Simulation summary

r2SCAN meta-GGA run on amorphous indium zinc oxide (1:5 In:Zn) with one O replaced by N, fourfold oxygen site, bonds before substitution 1.90, 1.91 and 1.92 Å to Zn and 2.30 Å to In, εF at the CBM, ½N2 and ½O2 as references (remark: a learned potential made the glass; not checked against measurements, and a related check on crystals missed; one site in one model; may include the glass's own relaxation) finished: formation energy (charge -1) = 4.15 eV
ωB97M-V//ωB97X-D3(BJ) run on gas-phase dissociation Hf(NMe2)(OH)2⁺ → Hf(NMe2)(OH) + OH⁺ (remark: not checked against measurements) finished: dissociation energy at 0 K = 12.45 eV
r²SCAN with HSE06 band edges run on hexagonal gallium nitride, Hf on the Ga site (HfGa) (remark: a further charge may be stable; this method missed its lab check) finished: highest stable charge = 1 e, lowest stable charge = 0.00 e
r2SCAN meta-GGA run on iridium [Fm-3m], free-standing (100) slab, 1.16 nm thick,, 6-atomic-layer slab, ordered Cl adsorption on the top side at a coverage of 6.7 × 10¹⁴ atoms/cm², conduction along [001] at 300 K (remark: not checked against measurements) finished: ballistic conductance per width = 18.8 G₀/nm, ballistic conductance per cross-sectional area = 1.26 ×10¹⁵ S/m², ratio to the bulk's ballistic conductance per area = 0.623, ratio to the bulk's conductivity (at the same constant relaxation time) = 0.401, ratio to the clean film's ballistic conductance (along the same crystal direction) = 0.727